Computed values

* Sc3Al2N5 in Immm, under +4.5% shear between [100] and [001]: LDA electron effective mass m* 0.34 m₀
* scheelite-type HfGeO4, ε_biax = +1.5% in the (001) plane: rev-vdW-DF2 electron effective mass m* 0.74 m₀
* gamma-CuI in F-43m, ε_biax = -0.75% in the (111) plane: GFN1-xTB (tight binding) electron effective mass m* 0.16 m₀; vs experimental value: unstrained CuI (F-43m): electron mass 0.33 m_e (from emission band temperature shift, exciton-electron collision emission)
* LaLuY2O6 in Pm, -2% uniaxial strain along [010]: r2SCAN (remark: doubtful) electron effective mass m* 1.03 m₀
* Al4Se3S in P3m1: PBE+D3(BJ) electron effective mass m* 0.48 m₀
* BiAlO3 in R3m: PBE+D3(BJ) electron effective mass m* 0.31 m₀
* NaSr2AsCl2 in P-6m2: PBE (remark: doubtful: the gap is so narrow that the bands may be inverted) electron effective mass m* 0.18 m₀
* InAl7N8 in Cmmm: GLLB-SC electron effective mass m* 0.37 m₀
* Cd3SeTe2 in Imm2, ε_biax = +0.75% in the (010) plane: r2SCAN electron effective mass m* 0.09 m₀
* Rb3BrI2 in P-3m1: PBE electron effective mass m* 0.36 m₀
* MgSnZn2O4 in P-42m, uniaxial [001] strain of -1.6%: mBJ electron effective mass m* 0.64 m₀
* CSi2O6 in C222: r2SCAN electron effective mass m* 0.53 m₀